Calculated properties

anatase TiO2(101) fluorinated to 5.2 terminal and 5.2 bridging F per nm², surface Ti atom (bonded to 2 F and 4 O, and to N of the adsorbate; 1.3 Å below the adsorbate-free surface's top heavy atom) beside intact adsorbed pyridine, coverage 0.86 per nm² by r2SCAN ΔSCF on r2SCAN+rVV10 geometries (remark: its lab check passed, but had no case like this; less sure for a transition metal in a compound) -> Ti 2p3/2 initial-state shift vs. the substrate line 0.35 eV